Calculated properties

compound	symmetry	theory	result
KLiTiI6	P312	r2SCAN+rVV10	electrons per atom (filled shells, K 3p) 6.0; band centre from the valence band top (filled shells, K 3p) -12.87 eV; electrons per atom (filled shells, Ti 3d) 2.6; band centre from the valence band top (filled shells, Ti 3d) -2.15 eV; electrons per atom (filled shells, I 5p) 5.4; band centre from the valence band top (filled shells, I 5p) -1.42 eV
Mo3RuB3	Cmcm	r²SCAN	electrons per atom (filled shells, Mo 4d) 5.1; band centre from the Fermi level (filled shells, Mo 4d) -3.46 eV; electrons per atom (filled shells, Ru 4d) 7.1; band centre from the Fermi level (filled shells, Ru 4d) -3.63 eV; electrons per atom (filled shells, B 2p) 2.4; band centre from the Fermi level (filled shells, B 2p) -5.04 eV
NbW4Mo5	P4/mmm	r²SCAN	electrons per atom (filled shells, Nb 4d) 4.1; band centre from the Fermi level (filled shells, Nb 4d) -2.44 eV; electrons per atom (filled shells, W 5d) 4.8; band centre from the Fermi level (filled shells, W 5d) -3.04 eV; electrons per atom (filled shells, Mo 4d) 5.2; band centre from the Fermi level (filled shells, Mo 4d) -2.85 eV
Co1 La4 Sb2	I4/mmm	r2SCAN+rVV10	electrons per atom (filled shells, Sb 5s) 1.5; band centre from the Fermi level (filled shells, Sb 5s) -9.28 eV; electrons per atom (filled shells, Sb 5p) 3.8; band centre from the Fermi level (filled shells, Sb 5p) -2.53 eV